Calculated properties

CsCl-type IrAl(110) / 4 atomic planes of rock-salt TiN(001) / CsCl-type IrAl(110) junction, listed from the bottom up, matched at 7:10:7 surface cells, strained by up to 0.6%, each crystal's close-packed rows turned from the last one's by 9° then 9° | DFT-r2SCAN (remark: an idealized interface) | interlayer spacing at the bottom IrAl/TiN interface 2.56 Å | nearest-neighbour Al–N spacing (minimum) between the underlying IrAl and the TiN 2.17 Å | nearest-neighbour Al–Ti spacing (minimum) between the underlying IrAl and the TiN 2.89 Å | nearest-neighbour Ir–N spacing (minimum) between the underlying IrAl and the TiN 2.28 Å | nearest-neighbour Ir–Ti spacing (minimum) between the underlying IrAl and the TiN 2.45 Å